DFT results

tetragonal intermetallic Hf2MnPt9 in No. 123, AFM, alternating (110) planes
functional: mBEEF
DOS within ~0.4 eV of EF: 0.506 states/eV per atom
largest on-site spin moment: 4.241 Bohr magnetons

orthorhombic PbCd2SnSe4 (lead cadmium tin selenide) in No. 69
functional: r2SCAN
energy difference ΔE with respect to the Pmmm ordered configuration: -24.65 meV atom⁻¹

monoclinic HfAl2F8 (hafnium aluminum fluoride) in No. 12, at the lattice parameters of HfGa2F8
functional: HSE06
remark: doubtful
average electron effective mass: 2.62 mₑ

TaIr2Co in Ama2
functional: r2SCAN
average volume per atom: 14 Å³ per atom

rhombohedral Mn2Cr3AlS8 (manganese chromium aluminum sulfide) in No. 166
functional: PBEsol+DMFT
maximum long-time d-shell magnetic moment in the paramagnetic phase: 4.720 Bohr magnetons
largest instantaneous d-shell moment m_inst: 4.751 Bohr magnetons

trigonal intermetallic W2Ir3Ru3 in No. 164
functional: HSE06
bulk modulus B: 382 GPa

orthorhombic intermetallic LaAuZn in No. 62
functional: r2SCAN
average volume per atom: 23 Å³ per atom

CsCuF6 in R-3, on the lattice of CsAuF6
functional: PBEsol
hole effective mass mh* harmonically averaged over directions: 7.359 mₑ

monoclinic Mg3Zn2CdS3Se3 in No. 8
functional: r2SCAN
average electron effective mass: 0.20 mₑ

CoAg7 in Fm-3m
functional: PBEsol
remark: not the ground state; doubtful
DOS within ~0.2 eV of EF: 0.579 states/eV per atom

orthorhombic intermetallic Co2PtPd in No. 47
functional: HSE06
computed energy gap: 0.0 eV

orthorhombic intermetallic Nb6Cr5Ni in No. 71, uniaxial [001] strain of -3.6%, laterally clamped
functional: r2SCAN
DOS within ~0.4 eV of EF: 0.869 states/eV per atom
strain energy: 18.57 meV atom⁻¹
tension-positive uniaxial stress: -11.89 GPa